Simulation summary

Compound & Space group & Method & Result & experiment \\
\hline
K2MgTe2 & Ibam & r2SCAN & density 3.139 g/cc; avg. NN distance r$_{NN}$ 3.092 Å; a 7.589 Å; cell parameter along the b axis 14.20 Å; length of lattice vector c 7.023 Å; average distance from the Mg site to its 4 nearest neighbors 2.805 Å & - \\
SrHfO3 & R-3c & PBEsol & density 7.707 g/cc; avg. NN distance r$_{NN}$ 2.160 Å; a 5.779 Å; length of lattice vector c 14.04 Å; average distance from the Hf site to its 6 nearest neighbors 2.073 Å & SrHfO3 (perovskite): density 7.74 g/cm³ (from unit-cell volume) \\
tetragonal CuHfZr & No. 129 & r2SCAN & density 9.754 g/cc; avg. NN distance r$_{NN}$ 2.829 Å; a 3.186 Å; length of lattice vector c 11.18 Å; average distance from the Zr site to its 14 nearest neighbors 3.159 Å & - \\
orthorhombic barium azide & No. 70 & HSE06 & density 2.983 g/cc; avg. NN distance r$_{NN}$ 1.409 Å; a 6.357 Å; cell parameter along the b axis 12.13 Å; length of lattice vector c 12.79 Å; average distance from the Ba site to its 8 nearest neighbors 2.879 Å & BaN6 (P21/m): density 3.22 g/cm³ \\
rhombohedral rhenium triboride & No. 166 & r2SCAN & density 10.03 g/cc; avg. NN distance r$_{NN}$ 1.832 Å; a 5.168 Å; length of lattice vector c 9.396 Å; average distance from the Re site to its 12 nearest neighbors 2.328 Å & - \\
orthorhombic strontium metasilicate & No. 19 & r2SCAN & density 3.824 g/cc; avg. NN distance r$_{NN}$ 1.783 Å; a 4.415 Å; cell parameter along the b axis 5.367 Å; length of lattice vector c 12.00 Å; average distance from the Sr site to its 7 nearest neighbors 2.665 Å & SrSiO3 (monoclinic, C2/c): density 3.65 g/cm³ \\
monoclinic Au$_2$BaS$_2$Se$_2$Sn & No. 5 & PBEsol & density 6.769 g/cc; avg. NN distance r$_{NN}$ 2.487 Å; a 10.44 Å; cell parameter along the b axis 7.773 Å; length of lattice vector c 6.672 Å; conventional unit cell angle β 127.8 ° & - \\
orthorhombic Au$_2$TeY$_2$ & No. 38 & PBEsol & density 9.030 g/cc; avg. NN distance r$_{NN}$ 2.948 Å; average bond length from Au to its 3 closest atoms 2.634 Å & - \\
trigonal As$_2$HfO$_8$Sr & No. 164 & r2SCAN & density 4.983 g/cc; avg. NN distance r$_{NN}$ 1.790 Å; a 5.455 Å; length of lattice vector c 7.032 Å; average distance from the As site to its 4 nearest neighbors 1.679 Å & - \\
monoclinic tin dioxide & No. 12 & r2SCAN & density 6.534 g/cc; avg. NN distance r$_{NN}$ 2.056 Å; a 14.88 Å; cell parameter along the b axis 3.197 Å; length of lattice vector c 4.839 Å; conventional unit cell angle β 93.22 ° & SnO2 (cassiterite, P42/mnm): density 7 g/cm³ (synthetic) \\
tetragonal NbPd$_2$V & No. 123 & r2SCAN & density 9.870 g/cc; avg. NN distance r$_{NN}$ 2.725 Å; a 3.854 Å; length of lattice vector c 4.041 Å; average distance from the V site to its 12 nearest neighbors 2.770 Å & - \\
SiGe & P63mc & r2SCAN & density 3.927 g/cc; avg. NN distance r$_{NN}$ 2.397 Å; a 3.912 Å; length of lattice vector c 12.85 Å; average distance from the Ge site to its 4 nearest neighbors 2.400 Å & - \\